Calculated properties

[HSE06] Ag3FeF8 (110) surface in #1, top layer Ag, then F, from the bulk band edges: ionization energy = 7.78 eV
[r2SCAN+rVV10] In0.375Ga0.625Se in R3m, random alloy: formation enthalpy = -0.66 eV atom⁻¹
[r2SCAN] Ba2Mo3As3 in #187, neutral Ba monovacancy (VBa), 1a position, fractional coordinates 0, 0, 0, barium-rich environment: E_form = 2.46 eV
[r2SCAN+rVV10] C7H7MgNO6 in #15: exfoliation energy without layer relaxation = 42.5 meV/Å^2, interlayer d-spacing of the bulk = 3.38 Å, shortest interlayer contact = 1.72 Å
[r2SCAN] LaAuIn in P-62m, neutral In vacancy, In-rich: E_form = 1.81 eV
[r2SCAN+rVV10 with HSE06 band edges] alpha-MoTe2, Mo on the Te site (MoTe), optimal growth conditions for forming the defect: E_form (E_F at midgap) = 4.08 eV
[r2SCAN] Ti6Ni7Al16 (100) surface in #225, top layer half a layer of Ni, then Ti: surface formation energy = 2.06 J m-2
[r2SCAN] Ca0.25Ba0.75Zn2Si2 in #139, disordered solid solution: formation enthalpy = -0.34 eV atom⁻¹